Calculated properties

tetragonal Sr2Pt4Ga3As [P-4m2]
functional: r²SCAN
Sr 4d PDOS at EF (states/eV/Sr atom): 0.27
Pt 5d PDOS at EF (states/eV/Pt atom): 0.27
Ga 4s PDOS at EF (states/eV/Ga atom): 0.086
Ga 4p PDOS at EF (states/eV/Ga atom): 0.35
As 4s PDOS at EF (states/eV/As atom): 0.050
As 4p PDOS at EF (states/eV/As atom): 0.29

monoclinic Zn2Ga3 [C2/m]
functional: r²SCAN
remark: elastically unstable
C46: -8.5 GPa

monoclinic CoNiPt [P21/m]
functional: r²SCAN
site-projected magnetic moment of Co: 2.08 μ_B
site-projected magnetic moment of Ni: 0.91 μ_B
site-projected magnetic moment of Pt: 0.35 μ_B

monoclinic C8H6N2O [P21/c]
functional: r2SCAN+rVV10 shifted to the HSE06 gap
energy at which direct absorption first reaches 1 per micrometre: 4.24 eV
calculated absorption edge offset above Eg: 0.27 eV
energy at which direct absorption first reaches 10 per micrometre: 4.26 eV
absorption coefficient at 589 nm from direct transitions: 0.00 per μm
maximum theoretical PV efficiency for a 0.5-micrometer-thick absorber (direct absorption only): 0.0 %